First-principles data

| Compound | Space group | System | Theory | Remark | Result |
|---|---|---|---|---|---|
| an extra O atom in amorphous Ta36Si14N50 | - | mean over cells, no tunneling | PBEsol + harmonic transition-state theory on rescaled r²SCAN geometries and vibrations | not checked against measurements; a most stable site has a host atom moved to another place, and a lower one may have been missed; one hop may have a higher saddle; the chain of hops may not join up in DFT; leaves out a cell with no converged saddle; for H in metallic glasses such barriers are mostly above the measured ones; a learned potential made the glass; may be off by several orders of magnitude | log10 diffusivity (m²/s, 25 °C) -49.7; log10 diffusivity (m²/s, 100 °C) -41.1 |
| single Br atom inserted into amorphous WSi$_2$ | - | mean of per-cell values, not corrected for tunneling | PBEsol + harmonic transition-state theory on rescaled r²SCAN geometries and vibrations | not checked against measurements; a site's energy may be too low, if the glass itself settled; a most stable site has a host atom moved to another place, and a lower one may have been missed; mostly host atoms move at a saddle, so the prefactor is poor; leaves out a cell with no converged saddle; for H in metallic glasses such barriers are mostly above the measured ones; a learned potential made the glass; may be off by several orders of magnitude | log10 diffusivity (m²/s, 25 °C) -73.0; log10 diffusivity (m²/s, 100 °C) -59.7; log10 diffusivity (m²/s, 400 °C) -36.2 |
| an extra Ar atom in amorphous TiSi | - | mean over cells, no tunneling | PBEsol + harmonic transition-state theory on rescaled r²SCAN geometries and vibrations | not checked against measurements; a site's energy may be too low, if the glass itself settled; a most stable site has a host atom moved to another place, and a lower one may have been missed; the chain of hops may not join up in DFT; for H in metallic glasses such barriers are mostly above the measured ones; a learned potential made the glass; may be off by several orders of magnitude | log10 diffusivity (m²/s, 25 °C) -52.2; log10 diffusivity (m²/s, 100 °C) -43.1; log10 diffusivity (m²/s, 400 °C) -27.2 |
| platinum | Fm-3m, No. 225 | Ar diffusing interstitially, resting state: Ar_Pt + kicked-out Pt | PBEsol + harmonic transition-state theory on rescaled r²SCAN geometries and vibrations | not checked against measurements; run without spin, though r2SCAN would give the crystal moments; the small cell strains the interstitial, raising its energy; the small cell strains the saddle, raising its energy; the barrier differs much at the rougher settings that chose the path; most of the impurity would be trapped at vacancies, so a measured diffusivity would be lower; reaching this path from the most stable site may cost more | log₁₀ D (D in m²/s) at 100 °C -13.7; log₁₀ D (D in m²/s) at 400 °C -10.8; log₁₀ D (D in m²/s) at 800 °C -9.5; effective activation energy of diffusivity, −k$_B$ d(ln D)/d(1/T), at 400 °C 0.46 eV; log10 of the diffusion pre-exponential factor D$_0$ (m²/s) at 400 °C -7.4 |
| wolfram | Pm-3n, No. 223 | B diffusing interstitially | r²SCAN + harmonic transition-state theory | this method missed its lab check on diffusivities | log₁₀ D (D in m²/s) at 100 °C -15.6; log₁₀ D (D in m²/s) at 400 °C -11.6; log₁₀ D (D in m²/s) at 800 °C -9.7; effective activation energy of diffusivity, −k$_B$ d(ln D)/d(1/T), at 400 °C 0.66 eV; log10 of the diffusion pre-exponential factor D$_0$ (m²/s) at 400 °C -6.6 |
| HfB2 | P6/mmm | O migration by the interstitial mechanism, in the slowest direction, within the (001) plane | r²SCAN + harmonic transition-state theory | not checked against measurements; most of the impurity would be trapped at vacancies, so a measured diffusivity would be lower | log₁₀ D (D in m²/s) at 100 °C -20.7; log₁₀ D (D in m²/s) at 400 °C -14.5; log₁₀ D (D in m²/s) at 800 °C -11.6; effective activation energy of diffusivity, −k$_B$ d(ln D)/d(1/T), at 400 °C 1.04 eV; log10 of the diffusion pre-exponential factor D$_0$ (m²/s) at 400 °C -6.7 |
| cobalt metal | Fm-3m, No. 225 | Ar diffusing interstitially, spin-polarized, FM order | RPBE + harmonic transition-state theory | not checked against measurements; the small cell strains the interstitial, raising its energy; the small cell strains the saddle, raising its energy; most of the impurity would be trapped at vacancies, so a measured diffusivity would be lower | log₁₀ D (D in m²/s) at 100 °C -12.0; log₁₀ D (D in m²/s) at 400 °C -10.2; log₁₀ D (D in m²/s) at 800 °C -9.3; effective activation energy of diffusivity, −k$_B$ d(ln D)/d(1/T), at 400 °C 0.30 eV; log10 of the diffusion pre-exponential factor D$_0$ (m²/s) at 400 °C -7.9 |
| titanium carbosilicide | P6$_3$/mmc, No. 194 | H diffusing interstitially, over-barrier hopping only, along the fastest axis, (001) in-plane | r²SCAN + harmonic transition-state theory | not checked against measurements | log₁₀ D (D in m²/s) at 100 °C -11.6; log₁₀ D (D in m²/s) at 400 °C -9.3; log₁₀ D (D in m²/s) at 800 °C -8.2; effective activation energy of diffusivity, −k$_B$ d(ln D)/d(1/T), at 400 °C 0.39 eV; log10 of the diffusion pre-exponential factor D$_0$ (m²/s) at 400 °C -6.4 |